Calculated properties

Within the RPA on the rivals' mixture (on r2SCAN's orbitals), MgTi2O2(AsO4)2 (space group P21/c, No. 14) is found to have a ΔE_RPA relative to the competing phase mixture of 27 meV per atom.
BaPtGaO (space group P4/nmm, No. 129) was studied in the RPA on the rivals' mixture (on r2SCAN's orbitals), where its ΔE_RPA relative to the competing phase mixture equals 49 meV per atom.
WAl4 (space group Cm, No. 8) was studied in the RPA on the rivals' mixture (on r2SCAN's orbitals), where its ΔE_RPA relative to the competing phase mixture equals 5 meV per atom.
Within the RPA on the rivals' mixture (on r2SCAN's orbitals), Ta6In3C4 (space group P-6m2, No. 187) is found to have a ΔE_RPA relative to the competing phase mixture of 31 meV per atom.
Within the RPA on the rivals' mixture (on r2SCAN's orbitals), CuMg(OH)3 (space group P212121, No. 19) is found to have a ΔE_RPA relative to the competing phase mixture of 36 meV per atom.
Within the RPA on the rivals' mixture (on r2SCAN's orbitals), MgHfO3 (space group R3c, No. 161) is found to have a ΔE_RPA relative to the competing phase mixture of 36 meV per atom.
V3Ru2Au2 (space group I4/mmm, No. 139) was studied in the RPA on the rivals' mixture (on r2SCAN's orbitals), where its ΔE_RPA relative to the competing phase mixture equals 91 meV per atom.
Within the RPA on the rivals' mixture (on r2SCAN's orbitals), LaGa6 (space group C2/m, No. 12) is found to have a ΔE_RPA relative to the competing phase mixture of -28 meV per atom.
Within the RPA on the rivals' mixture (on r2SCAN's orbitals), Lu2ZrWRu4 (space group R-3m, No. 166) is found to have a ΔE_RPA relative to the competing phase mixture of 47 meV per atom.
FeNiP6 (space group C2/m) was studied in the RPA on the rivals' mixture (on r2SCAN's orbitals), where its ΔE_RPA relative to the competing phase mixture equals -15 meV per atom.
FeB3 (space group P21/m, No. 11) was studied in the RPA on the rivals' mixture (on r2SCAN's orbitals), where its ΔE_RPA relative to the competing phase mixture equals 46 meV per atom.
Within the RPA on the rivals' mixture (on r2SCAN's orbitals), ZrIr2Pd2 (space group Cmmm) is found to have a ΔE_RPA relative to the competing phase mixture of 24 meV per atom.